First-principles data

Ni9 Sm2 Zn3 [#21] / PBE / average volume per atom: 14 Å3/atom
ordered In0.6Al0.4N [#160] / HSE03 / theoretical Eg (direct): 1.210 eV [measured: In0.6Al0.4N (alloy, P63mc): optical gap = 2.3 eV (film, 298 K, apparent gap, high residual carrier concentration, optical transmittance)]
Mg2PdZn [P4/mmm] / PBEsol (remark: doubtful) / Fermi-surface average of vF: 9.668 10⁵ m/s
Bi-I / PET-OMat-S (machine-learned potential) / maximum phonon frequency at Γ (simulation cell): 93.15 cm-1
ordered WS0.5Se1.5, 2D form / rSCAN (remark: doubtful) / conduction band minimum below the vacuum level: 3.8 eV
Hf3S4Se2, sheet, -0.75% biaxial strain in its plane / HSE06@PBE / theoretical Eg (direct): 1.932 eV
C2 Hf1 Si1 [#186] / RPBE / theoretical band-gap energy: 1.1 eV
Mg2 Pd1 [#180], at the lattice parameters of Mg2Ni / PBEsol / theoretical band-gap energy: 0.0 eV
S1 Se1 V1 [#187] / PBE / magnetic moment per atom: 0.2 Bohr magnetons per atom
Na1 O6 Sc1 Zr2 [#121] / PBE / average volume per atom: 13 Å3/atom
ordered AlSe0.75S0.25 [#156] / PBE+D3(BJ) / effective mass of electrons: 0.76 m₀
Ag1 Cu2 Mo1 Ti1 [#107] / r²SCAN / formation enthalpy: 0.2 eV/atom